Simulation summary

crystal & case & theory & remark & result \\
\hline
underdense amorphous InGaZnO$_4$ of density 5.53 g/cm³ & In atom (neighbours O at 2.12, 2.14, 2.15 and 2.37 Å; nearest metal Zn at 3.15 Å; 3.22 Å from the defect) with the most spin in its sphere at an O vacancy holding one H (charge 0; as H on metal; the missing O was bonded to 1 In, 1 Ga and 1 Zn; nearest metals Zn at 1.8 Å, In at 2.4 Å, Ga at 2.8 Å, In at 3.2 Å and Zn at 3.4 Å) & HSE06 on r²SCAN geometries & a learned potential made the glass; it may ionize in a larger cell; this form is never the stable one in HSE06 & N$_s$↑ − N$_s$↓ in the atom's PAW sphere 0.212 electrons; on-site p spin magnetisation within the PAW radius 0.075 electrons; d contribution to the atomic spin moment inside the PAW sphere 0.006 electrons \\
amorphous phase of In-Ga-Zn-O with 1:1:2 cation stoichiometry & H atom (neighbours Zn at 1.72 Å (which has 4 O), In at 1.85 Å (4 O); nearest O at 2.42 and 2.56 Å) at interstitial H (charge 0; as H on metal; nearest metals Zn at 1.7 Å, In at 1.8 Å, Zn at 2.7 Å, Ga at 3.3 Å and In at 3.4 Å) & r2SCAN meta-GGA & a learned potential made the glass; the structure isn't a minimum in HSE06; this form is never the stable one in HSE06 & N$_s$↑ − N$_s$↓ in the atom's PAW sphere 0.064 electrons \\
amorphous In-Ga oxide (In:Ga = 3:1) & O atom (neighbours Ga at 2.06 Å (which has 4 O), In at 2.09 Å (4 O), In at 2.20 Å (6 O), In at 2.63 Å (6 O); 2.82 Å from the defect) at an O vacancy (charge +1; the missing O was bonded to 3 In and 1 Ga; nearest metals Ga at 1.7 Å, In at 1.9 Å, In at 2.4 Å, In at 3.2 Å and Ga at 3.4 Å) & LAK on r²SCAN geometries & a learned potential made the glass; it may ionize in a larger cell; this form is never the stable one in HSE06 & N$_s$↑ − N$_s$↓ in the atom's PAW sphere 0.014 electrons; on-site p spin magnetisation within the PAW radius 0.068 electrons \\
amorphous phase of In-Ga-Zn-O with 3:1:2 cation stoichiometry & In atom (neighbours O at 2.05, 2.06, 2.10 and 2.15 Å; nearest metal Zn at 3.22 Å; 5.03 Å from the defect) at an O vacancy (charge +1; the missing O was bonded to 2 In and 1 Ga; nearest metals In at 1.9 Å, In at 2.1 Å, Ga at 2.3 Å, In at 3.3 Å and In at 3.7 Å) & HSE06 on r²SCAN geometries & a learned potential made the glass; it may ionize in a larger cell; this form is never the stable one in HSE06 & N$_s$↑ − N$_s$↓ in the atom's PAW sphere 0.002 electrons; on-site p spin magnetisation within the PAW radius 0.001 electrons; d contribution to the atomic spin moment inside the PAW sphere 0.000 electrons \\
Ga$_2$O$_3$ in the amorphous phase & O atom (neighbours Ga at 1.80 Å (which has 4 O), Ga at 1.85 Å (4 O); 2.67 Å from the defect) at an O vacancy (charge +1; the missing O was bonded to 3 Ga; nearest metals Ga at 1.5 Å, Ga at 1.8 Å, Ga at 2.3 Å, Ga at 3.2 Å and Ga at 3.3 Å) & r2SCAN meta-GGA & a learned potential made the glass; this form is never the stable one in HSE06 & N$_s$↑ − N$_s$↓ in the atom's PAW sphere 0.005 electrons; on-site p spin magnetisation within the PAW radius 0.111 electrons \\
amorphous phase of In-Ga-Zn-O with 4:2:3 cation stoichiometry & O atom (neighbours Zn at 2.00 Å (which has 4 O), In at 2.19 Å (5 O), In at 2.21 Å (4 O), In at 2.23 Å (6 O); 3.14 Å from the defect) at an O vacancy (charge +1; the missing O was bonded to 1 In and 2 Ga; nearest metals Ga at 1.8 Å, In at 1.9 Å, Ga at 2.9 Å, In at 3.0 Å and Zn at 3.3 Å) & LAK on r²SCAN geometries & a learned potential made the glass; this form is never the stable one in HSE06 & N$_s$↑ − N$_s$↓ in the atom's PAW sphere 0.004 electrons; on-site p spin magnetisation within the PAW radius 0.052 electrons \\
amorphous gallium zinc oxide with an atomic Ga:Zn ratio of 1:1 & O atom (neighbours Ga at 1.93 Å (which has 3 O), Zn at 1.96 Å (3 O), Zn at 2.01 Å (4 O), Zn at 2.18 Å (6 O); 2.59 Å from the defect) at an O vacancy holding one H (charge 0; as H on metal; the missing O was bonded to 2 Ga and 2 Zn; nearest metals Ga at 1.8 Å, Ga at 1.8 Å, Zn at 2.3 Å, Zn at 2.3 Å and Zn at 3.5 Å) & r2SCAN meta-GGA & a learned potential made the glass; this form is never the stable one in HSE06 & N$_s$↑ − N$_s$↓ in the atom's PAW sphere 0.008 electrons; on-site p spin magnetisation within the PAW radius 0.059 electrons \\
amorphous gallium zinc oxide with an atomic Ga:Zn ratio of 5:1 & Ga atom (neighbours O at 1.87, 1.88, 1.89 and 1.89 Å; nearest metal Ga at 2.92 Å; 1.98 Å from the defect) at an O vacancy (charge +1; the missing O was bonded to 2 Ga and 1 Zn; nearest metals Ga at 1.9 Å, Ga at 2.0 Å, Zn at 2.5 Å, Ga at 3.0 Å and Ga at 3.2 Å) & LAK on r²SCAN geometries & a learned potential made the glass; this form is never the stable one in HSE06 & N$_s$↑ − N$_s$↓ in the atom's PAW sphere 0.019 electrons; on-site p spin magnetisation within the PAW radius 0.023 electrons; d contribution to the atomic spin moment inside the PAW sphere 0.010 electrons \\
amorphous In-Ga-Zn oxide (In:Ga:Zn = 1:3:2) & Ga atom (neighbours O at 1.81, 1.83 and 1.86 Å; nearest metal Zn at 2.82 Å; 1.77 Å from the defect) with the most spin in its sphere at an O vacancy (charge +1; the missing O was bonded to 2 Ga and 1 Zn; nearest metals Ga at 1.8 Å, Ga at 1.8 Å, Zn at 2.1 Å, Ga at 2.9 Å and Zn at 3.5 Å) & LAK on r²SCAN geometries & a learned potential made the glass; this form is never the stable one in HSE06 & N$_s$↑ − N$_s$↓ in the atom's PAW sphere 0.050 electrons; on-site p spin magnetisation within the PAW radius 0.075 electrons; d contribution to the atomic spin moment inside the PAW sphere 0.009 electrons \\
amorphous In-Ga oxide (In:Ga = 1:5) & Ga atom (neighbours O at 1.80, 1.83, 1.89 and 1.93 Å; nearest metal Ga at 3.06 Å; 4.47 Å from the defect) at interstitial H (charge 0; as H on metal; nearest metals Ga at 2.2 Å, In at 2.8 Å, Ga at 2.8 Å, Ga at 3.0 Å and Ga at 3.1 Å) & r2SCAN meta-GGA & a learned potential made the glass; the structure isn't a minimum in HSE06; this form is never the stable one in HSE06 & N$_s$↑ − N$_s$↓ in the atom's PAW sphere 0.001 electrons; on-site p spin magnetisation within the PAW radius 0.003 electrons; d contribution to the atomic spin moment inside the PAW sphere 0.001 electrons \\